HSE gives the Nb(Zr)-Sc(Zr) associate in monoclinic ZrO2 (charge -1, spin 1/2, about C1 symmetry, nucleus: Sc with 7 O at 2.07 to 2.32 Å, part of the defect, 3.87 Å from the atom with the most spin) (remark: transition-metal guests' couplings missed their lab check) an a_iso(⁴⁵Sc) of 3.87 MHz and an anisotropic hyperfine constant b of ⁴⁵Sc (A∥ = a + 2b) of 0.72 MHz.
r2SCAN on HSE06 geometries predicts that the As(Si)-Sc(Si) associate in 4H-SiC (4H polytype, charge +1, spin 1/2, on the hexagonal site of Si and the quasi-cubic site of Si, about Cs symmetry, nucleus: Sc with 5 C at 2.09 to 2.89 Å, part of the defect, 2.16 Å from the atom with the most spin) (remark: transition-metal guests' couplings missed their lab check) has an a_iso(⁴⁵Sc) of 68.2 MHz and an anisotropic hyperfine constant b of ⁴⁵Sc (A∥ = a + 2b) of 30.7 MHz.